DFT results

cubic diamond (C), substitutional Ni atom, charge -1, spin 3/2, about Td symmetry, nucleus: Ni with 4 C at 1.77 Å, part of the defect and with the most spin / r2SCAN on HSE06 geometries (remark: transition-metal guests' couplings missed their lab check; the orbital term is left out, and may be large) / axial ⁶¹Ni hyperfine coupling b (A∥ = a + 2b) 0.00 MHz
cubic Y₂O₃, Ni-on-Y substitution, charge -1, spin 1, on the Y site with 6 O at a mean 2.28 Å, about S6 symmetry, nucleus: Ni with 6 O at 2.24 Å, part of the defect and with the most spin / r2SCAN on HSE06 geometries (remark: transition-metal guests' couplings missed their lab check; the orbital term is left out, and may be large) / axial ⁶¹Ni hyperfine coupling b (A∥ = a + 2b) 6.56 MHz